reaction Ir(C2H4)2(acac)* + O* → Ir(CH3C(O)CC(CH3)O)(C2H4)2* + OH* on Ir(211) precovered with 7.7 O per nm², 1.82 nm² cell, acac: acetylacetonate by rev-vdW-DF2 (remark: this method missed its lab check on clean surfaces' barriers; the barrier may be too high, as the path starts above the reactants' lowest state) → E_a relative to separately adsorbed reactants 2.49 eV
ALD surface step RhF6* + Si* → RhF5* + SiF* on Rh(111) with 9.9 nm⁻² of preadsorbed Si, supercell area of 1.01 nm² by r2SCAN+rVV10//rev-vdW-DF2 (remark: the same calculation in rev-vdW-DF2 missed its lab check on clean surfaces' barriers; an adsorbed state may be short-lived; it may split as it lands; the surface itself rearranges; only an estimate, as no saddle converged; the slab's lower magnetic state isn't used) → E_a relative to separately adsorbed reactants 0.55 eV
reaction Ru(PhEt)(chd)* + O* → Ru(chd)* + cyclo[C(CH2CH3)(O)CHCHCHCHCH]* on Ru(0001) precovered with 5.0 O per nm², 1.59 nm² cell, PhEt: ethylbenzene, chd: 1,3-cyclohexadiene by r2SCAN+rVV10//rev-vdW-DF2 (remark: the same calculation in rev-vdW-DF2 missed its lab check on clean surfaces' barriers; only an estimate, as no saddle converged) → E_a relative to separately adsorbed reactants 2.50 eV